{"compound": "neutral Zr atom interacting with a neutral Pb atom in vacuum", "system": "lowest electronic state found, interaction energy divided by the bare nuclear Coulomb repulsion", "method": "scalar-relativistic r2SCAN", "remark": "not checked against measurements; r2SCAN's free Zr atom has a configuration that isn't the lowest in CCSD(T); lacks spin-orbit coupling, which matters here", "Coulomb screening factor for atoms 1.1 Å apart": 0.00441, "Coulomb screening factor for atoms 1.2 Å apart": 0.00321, "Coulomb screening factor for atoms 1.3 Å apart": 0.00236, "Coulomb screening factor for atoms 1.4 Å apart": 0.00173, "Coulomb screening factor for atoms 1.5 Å apart": 0.00125, "Coulomb screening factor for atoms 1.6 Å apart": 0.000892}
{"compound": "an isolated pair of neutral S and Ag atoms", "system": "lowest electronic state found, the interaction energy over the bare nuclei's repulsion", "method": "scalar-relativistic r2SCAN", "remark": "not checked against measurements", "Coulomb screening factor for atoms 1.2 Å apart": 0.00460, "Coulomb screening factor for atoms 1.3 Å apart": 0.00313, "Coulomb screening factor for atoms 1.4 Å apart": 0.00206, "Coulomb screening factor for atoms 1.5 Å apart": 0.00128, "Coulomb screening factor for atoms 1.6 Å apart": 0.000709, "Coulomb screening factor for atoms 1.8 Å apart": -7.52e-07}
{"compound": "neutral Li atom interacting with a neutral F atom in vacuum", "system": "lowest electronic state found, interaction energy divided by the bare nuclear Coulomb repulsion", "method": "scalar-relativistic r2SCAN", "remark": "not checked against measurements", "Coulomb screening factor for atoms 0.25 Å apart": 0.279, "Coulomb screening factor for atoms 0.3 Å apart": 0.220, "Coulomb screening factor for atoms 0.35 Å apart": 0.177, "Coulomb screening factor for atoms 0.4 Å apart": 0.145, "Coulomb screening factor for atoms 0.45 Å apart": 0.122, "Coulomb screening factor for atoms 0.5 Å apart": 0.105}
{"compound": "neutral Mn atom interacting with a neutral Se atom in vacuum", "system": "lowest electronic state found, interaction energy divided by the bare nuclear Coulomb repulsion", "method": "scalar-relativistic r2SCAN", "remark": "not checked against measurements", "Coulomb screening factor for atoms 1.2 Å apart": 0.00413, "Coulomb screening factor for atoms 1.3 Å apart": 0.00275, "Coulomb screening factor for atoms 1.4 Å apart": 0.00175, "Coulomb screening factor for atoms 1.5 Å apart": 0.00102, "Coulomb screening factor for atoms 1.6 Å apart": 0.000482, "Coulomb screening factor for atoms 1.8 Å apart": -0.000180}
{"compound": "an isolated pair of neutral Ne and Se atoms", "system": "lowest electronic state found, the interaction energy over the bare nuclei's repulsion", "method": "scalar-relativistic r2SCAN", "remark": "not checked against measurements", "Coulomb screening factor for atoms 0.45 Å apart": 0.0863, "Coulomb screening factor for atoms 0.5 Å apart": 0.0711, "Coulomb screening factor for atoms 0.6 Å apart": 0.0500, "Coulomb screening factor for atoms 0.7 Å apart": 0.0349, "Coulomb screening factor for atoms 0.8 Å apart": 0.0235, "Coulomb screening factor for atoms 0.9 Å apart": 0.0157}
{"compound": "neutral Cl atom interacting with a neutral Se atom in vacuum", "system": "lowest electronic state found, interaction energy divided by the bare nuclear Coulomb repulsion", "method": "scalar-relativistic r2SCAN", "remark": "not checked against measurements", "Coulomb screening factor for atoms 0.5 Å apart": 0.0684, "Coulomb screening factor for atoms 0.6 Å apart": 0.0452, "Coulomb screening factor for atoms 0.7 Å apart": 0.0314, "Coulomb screening factor for atoms 0.8 Å apart": 0.0229, "Coulomb screening factor for atoms 0.9 Å apart": 0.0170, "Coulomb screening factor for atoms 1 Å apart": 0.0125}
{"compound": "neutral Zr atom interacting with a neutral Cs atom in vacuum", "system": "lowest electronic state found, interaction energy divided by the bare nuclear Coulomb repulsion", "method": "scalar-relativistic r2SCAN", "remark": "not checked against measurements; r2SCAN's free Zr atom has a configuration that isn't the lowest in CCSD(T)", "Coulomb screening factor for atoms 3 Å apart": -4.6e-05}
{"compound": "neutral W atom interacting with a neutral Au atom in vacuum", "system": "lowest electronic state found, interaction energy divided by the bare nuclear Coulomb repulsion", "method": "scalar-relativistic r2SCAN", "remark": "not checked against measurements", "Coulomb screening factor for atoms 0.45 Å apart": 0.0411, "Coulomb screening factor for atoms 0.5 Å apart": 0.0320, "Coulomb screening factor for atoms 0.6 Å apart": 0.0195, "Coulomb screening factor for atoms 0.7 Å apart": 0.0125, "Coulomb screening factor for atoms 0.8 Å apart": 0.00824, "Coulomb screening factor for atoms 0.9 Å apart": 0.00548}
{"compound": "an isolated pair of neutral Ni and Br atoms", "system": "lowest electronic state found, the interaction energy over the bare nuclei's repulsion", "method": "scalar-relativistic r2SCAN", "remark": "not checked against measurements", "Coulomb screening factor for atoms 0.25 Å apart": 0.177, "Coulomb screening factor for atoms 0.3 Å apart": 0.141, "Coulomb screening factor for atoms 0.35 Å apart": 0.109, "Coulomb screening factor for atoms 0.4 Å apart": 0.0849, "Coulomb screening factor for atoms 0.45 Å apart": 0.0680, "Coulomb screening factor for atoms 0.5 Å apart": 0.0554}
{"compound": "neutral C atom interacting with a neutral Co atom in vacuum", "system": "lowest electronic state found, interaction energy divided by the bare nuclear Coulomb repulsion", "method": "scalar-relativistic r2SCAN", "remark": "not checked against measurements", "Coulomb screening factor for atoms 0.1 Å apart": 0.492, "Coulomb screening factor for atoms 0.125 Å apart": 0.428, "Coulomb screening factor for atoms 0.15 Å apart": 0.373, "Coulomb screening factor for atoms 0.2 Å apart": 0.284, "Coulomb screening factor for atoms 0.25 Å apart": 0.218, "Coulomb screening factor for atoms 0.3 Å apart": 0.171}
{"compound": "an isolated pair of neutral Al and Tl atoms", "system": "lowest electronic state found, the interaction energy over the bare nuclei's repulsion", "method": "scalar-relativistic r2SCAN", "remark": "not checked against measurements; lacks spin-orbit coupling, which matters here", "Coulomb screening factor for atoms 1.6 Å apart": 0.00110, "Coulomb screening factor for atoms 1.8 Å apart": 0.000465, "Coulomb screening factor for atoms 2 Å apart": 0.000105, "Coulomb screening factor for atoms 2.2 Å apart": -9.3e-05, "Coulomb screening factor for atoms 2.4 Å apart": -0.000192}
{"compound": "an isolated pair of neutral Ca and Tc atoms", "system": "lowest electronic state found, the interaction energy over the bare nuclei's repulsion", "method": "scalar-relativistic r2SCAN", "remark": "not checked against measurements", "Coulomb screening factor for atoms 0.25 Å apart": 0.183, "Coulomb screening factor for atoms 0.3 Å apart": 0.146, "Coulomb screening factor for atoms 0.35 Å apart": 0.116, "Coulomb screening factor for atoms 0.4 Å apart": 0.0922, "Coulomb screening factor for atoms 0.45 Å apart": 0.0744, "Coulomb screening factor for atoms 0.5 Å apart": 0.0609}
{"compound": "an isolated pair of neutral Ca atoms", "system": "lowest electronic state found, the interaction energy over the bare nuclei's repulsion", "method": "scalar-relativistic r2SCAN", "remark": "not checked against measurements", "Coulomb screening factor for atoms 0.2 Å apart": 0.270, "Coulomb screening factor for atoms 0.25 Å apart": 0.217, "Coulomb screening factor for atoms 0.3 Å apart": 0.172, "Coulomb screening factor for atoms 0.35 Å apart": 0.138, "Coulomb screening factor for atoms 0.4 Å apart": 0.112, "Coulomb screening factor for atoms 0.45 Å apart": 0.0919}
{"compound": "neutral K atom interacting with a neutral Pt atom in vacuum", "system": "lowest electronic state found, interaction energy divided by the bare nuclear Coulomb repulsion", "method": "scalar-relativistic r2SCAN", "remark": "not checked against measurements", "Coulomb screening factor for atoms 0.3 Å apart": 0.120, "Coulomb screening factor for atoms 0.35 Å apart": 0.0937, "Coulomb screening factor for atoms 0.4 Å apart": 0.0739, "Coulomb screening factor for atoms 0.45 Å apart": 0.0587, "Coulomb screening factor for atoms 0.5 Å apart": 0.0472, "Coulomb screening factor for atoms 0.6 Å apart": 0.0316}
{"compound": "neutral Ga atom interacting with a neutral Ta atom in vacuum", "system": "lowest electronic state found, interaction energy divided by the bare nuclear Coulomb repulsion", "method": "scalar-relativistic r2SCAN", "remark": "not checked against measurements; lacks spin-orbit coupling, which matters here", "Coulomb screening factor for atoms 1.6 Å apart": 0.000535, "Coulomb screening factor for atoms 1.8 Å apart": 0.000204, "Coulomb screening factor for atoms 2 Å apart": 1.89e-05, "Coulomb screening factor for atoms 2.2 Å apart": -9.16e-05, "Coulomb screening factor for atoms 2.4 Å apart": -0.000145}
{"compound": "neutral Li atom interacting with a neutral Ne atom in vacuum", "system": "lowest electronic state found, interaction energy divided by the bare nuclear Coulomb repulsion", "method": "scalar-relativistic r2SCAN", "remark": "not checked against measurements", "Coulomb screening factor for atoms 1.2 Å apart": 0.00958, "Coulomb screening factor for atoms 1.3 Å apart": 0.00632, "Coulomb screening factor for atoms 1.4 Å apart": 0.00421, "Coulomb screening factor for atoms 1.5 Å apart": 0.00287, "Coulomb screening factor for atoms 1.6 Å apart": 0.00202, "Coulomb screening factor for atoms 1.8 Å apart": 0.00116}
{"compound": "neutral Fe atom interacting with a neutral Cu atom in vacuum", "system": "lowest electronic state found, interaction energy divided by the bare nuclear Coulomb repulsion", "method": "scalar-relativistic r2SCAN", "remark": "not checked against measurements", "Coulomb screening factor for atoms 0.25 Å apart": 0.185, "Coulomb screening factor for atoms 0.3 Å apart": 0.144, "Coulomb screening factor for atoms 0.35 Å apart": 0.115, "Coulomb screening factor for atoms 0.4 Å apart": 0.0915, "Coulomb screening factor for atoms 0.45 Å apart": 0.0704, "Coulomb screening factor for atoms 0.5 Å apart": 0.0546}
{"compound": "an isolated pair of neutral Cd atoms", "system": "lowest electronic state found, the interaction energy over the bare nuclei's repulsion", "method": "scalar-relativistic r2SCAN", "remark": "not checked against measurements", "Coulomb screening factor for atoms 1.4 Å apart": 0.00212, "Coulomb screening factor for atoms 1.5 Å apart": 0.00150, "Coulomb screening factor for atoms 1.6 Å apart": 0.00106, "Coulomb screening factor for atoms 1.8 Å apart": 0.000527, "Coulomb screening factor for atoms 2 Å apart": 0.000261, "Coulomb screening factor for atoms 2.2 Å apart": 0.000126}
{"compound": "neutral He atom interacting with a neutral Cd atom in vacuum", "system": "lowest electronic state found, interaction energy divided by the bare nuclear Coulomb repulsion", "method": "scalar-relativistic r2SCAN", "remark": "not checked against measurements", "Coulomb screening factor for atoms 1.3 Å apart": 0.00646, "Coulomb screening factor for atoms 1.4 Å apart": 0.00491, "Coulomb screening factor for atoms 1.5 Å apart": 0.00379, "Coulomb screening factor for atoms 1.6 Å apart": 0.00296, "Coulomb screening factor for atoms 1.8 Å apart": 0.00187, "Coulomb screening factor for atoms 2 Å apart": 0.00120}
{"compound": "neutral Cu atom interacting with a neutral Sb atom in vacuum", "system": "lowest electronic state found, interaction energy divided by the bare nuclear Coulomb repulsion", "method": "scalar-relativistic r2SCAN", "remark": "not checked against measurements", "Coulomb screening factor for atoms 0.3 Å apart": 0.128, "Coulomb screening factor for atoms 0.35 Å apart": 0.101, "Coulomb screening factor for atoms 0.4 Å apart": 0.0806, "Coulomb screening factor for atoms 0.45 Å apart": 0.0648, "Coulomb screening factor for atoms 0.5 Å apart": 0.0513, "Coulomb screening factor for atoms 0.6 Å apart": 0.0330}
{"compound": "neutral Na atom interacting with a neutral Se atom in vacuum", "system": "lowest electronic state found, interaction energy divided by the bare nuclear Coulomb repulsion", "method": "scalar-relativistic r2SCAN", "remark": "not checked against measurements", "Coulomb screening factor for atoms 0.5 Å apart": 0.0708, "Coulomb screening factor for atoms 0.6 Å apart": 0.0499, "Coulomb screening factor for atoms 0.7 Å apart": 0.0344, "Coulomb screening factor for atoms 0.8 Å apart": 0.0233, "Coulomb screening factor for atoms 0.9 Å apart": 0.0159, "Coulomb screening factor for atoms 1 Å apart": 0.0112}
{"compound": "an isolated pair of neutral Rh and Tl atoms", "system": "lowest electronic state found, the interaction energy over the bare nuclei's repulsion", "method": "scalar-relativistic r2SCAN", "remark": "not checked against measurements; lacks spin-orbit coupling, which matters here", "Coulomb screening factor for atoms 1.8 Å apart": 0.000244, "Coulomb screening factor for atoms 2 Å apart": 4.8e-05, "Coulomb screening factor for atoms 2.2 Å apart": -4.89e-05, "Coulomb screening factor for atoms 2.4 Å apart": -9.42e-05}
{"compound": "neutral Pd atom interacting with a neutral Re atom in vacuum", "system": "lowest electronic state found, interaction energy divided by the bare nuclear Coulomb repulsion", "method": "scalar-relativistic r2SCAN", "remark": "not checked against measurements", "Coulomb screening factor for atoms 0.9 Å apart": 0.00728, "Coulomb screening factor for atoms 1 Å apart": 0.00487}
{"compound": "neutral O atom interacting with a neutral F atom in vacuum", "system": "lowest electronic state found, interaction energy divided by the bare nuclear Coulomb repulsion", "method": "scalar-relativistic r2SCAN", "remark": "not checked against measurements", "Coulomb screening factor for atoms 0.07 Å apart": 0.635, "Coulomb screening factor for atoms 0.1 Å apart": 0.540, "Coulomb screening factor for atoms 0.125 Å apart": 0.473, "Coulomb screening factor for atoms 0.15 Å apart": 0.417, "Coulomb screening factor for atoms 0.2 Å apart": 0.331, "Coulomb screening factor for atoms 0.25 Å apart": 0.272}
{"compound": "an isolated pair of neutral Te and Ba atoms", "system": "lowest electronic state found, the interaction energy over the bare nuclei's repulsion", "method": "scalar-relativistic r2SCAN", "remark": "not checked against measurements", "Coulomb screening factor for atoms 2.4 Å apart": -0.000105, "Coulomb screening factor for atoms 2.6 Å apart": -0.000207}
{"compound": "an isolated pair of neutral Y and Xe atoms", "system": "lowest electronic state found, the interaction energy over the bare nuclei's repulsion", "method": "scalar-relativistic r2SCAN", "remark": "not checked against measurements", "Coulomb screening factor for atoms 0.8 Å apart": 0.0166, "Coulomb screening factor for atoms 0.9 Å apart": 0.0120, "Coulomb screening factor for atoms 1 Å apart": 0.00901, "Coulomb screening factor for atoms 1.1 Å apart": 0.00688, "Coulomb screening factor for atoms 1.2 Å apart": 0.00530, "Coulomb screening factor for atoms 1.3 Å apart": 0.00408}
{"compound": "neutral La atom interacting with a neutral Ir atom in vacuum", "system": "lowest electronic state found, interaction energy divided by the bare nuclear Coulomb repulsion", "method": "scalar-relativistic r2SCAN", "remark": "not checked against measurements", "Coulomb screening factor for atoms 0.4 Å apart": 0.0573, "Coulomb screening factor for atoms 0.45 Å apart": 0.0449, "Coulomb screening factor for atoms 0.5 Å apart": 0.0360, "Coulomb screening factor for atoms 0.6 Å apart": 0.0238, "Coulomb screening factor for atoms 0.7 Å apart": 0.0158, "Coulomb screening factor for atoms 0.8 Å apart": 0.0108}
{"compound": "neutral O atom interacting with a neutral Co atom in vacuum", "system": "lowest electronic state found, interaction energy divided by the bare nuclear Coulomb repulsion", "method": "scalar-relativistic r2SCAN", "remark": "not checked against measurements; r2SCAN's free Co atom has a configuration that isn't the lowest in CCSD(T)", "Coulomb screening factor for atoms 1.3 Å apart": -0.000631, "Coulomb screening factor for atoms 1.4 Å apart": -0.00155}
{"compound": "neutral La atom interacting with a neutral Hg atom in vacuum", "system": "lowest electronic state found, interaction energy divided by the bare nuclear Coulomb repulsion", "method": "scalar-relativistic r2SCAN", "remark": "not checked against measurements; r2SCAN's free La atom has a configuration that isn't the lowest in CCSD(T)", "Coulomb screening factor for atoms 1.2 Å apart": 0.00269, "Coulomb screening factor for atoms 1.3 Å apart": 0.00192, "Coulomb screening factor for atoms 1.4 Å apart": 0.00138, "Coulomb screening factor for atoms 1.5 Å apart": 0.00101, "Coulomb screening factor for atoms 1.6 Å apart": 0.000738, "Coulomb screening factor for atoms 1.8 Å apart": 0.000394}
{"compound": "an isolated pair of neutral Ag and Sb atoms", "system": "lowest electronic state found, the interaction energy over the bare nuclei's repulsion", "method": "scalar-relativistic r2SCAN", "remark": "not checked against measurements", "Coulomb screening factor for atoms 1.4 Å apart": 0.00188, "Coulomb screening factor for atoms 1.5 Å apart": 0.00127, "Coulomb screening factor for atoms 1.6 Å apart": 0.000847, "Coulomb screening factor for atoms 1.8 Å apart": 0.000333, "Coulomb screening factor for atoms 2 Å apart": 7.53e-05, "Coulomb screening factor for atoms 2.2 Å apart": -5.21e-05}
{"compound": "neutral Zn atom interacting with a neutral In atom in vacuum", "system": "lowest electronic state found, interaction energy divided by the bare nuclear Coulomb repulsion", "method": "scalar-relativistic r2SCAN", "remark": "not checked against measurements", "Coulomb screening factor for atoms 0.3 Å apart": 0.129, "Coulomb screening factor for atoms 0.35 Å apart": 0.101, "Coulomb screening factor for atoms 0.4 Å apart": 0.0807, "Coulomb screening factor for atoms 0.45 Å apart": 0.0653, "Coulomb screening factor for atoms 0.5 Å apart": 0.0517, "Coulomb screening factor for atoms 0.6 Å apart": 0.0331}
{"compound": "neutral Ni atom interacting with a neutral Tl atom in vacuum", "system": "lowest electronic state found, interaction energy divided by the bare nuclear Coulomb repulsion", "method": "scalar-relativistic r2SCAN", "remark": "not checked against measurements", "Coulomb screening factor for atoms 0.8 Å apart": 0.0117, "Coulomb screening factor for atoms 0.9 Å apart": 0.00810}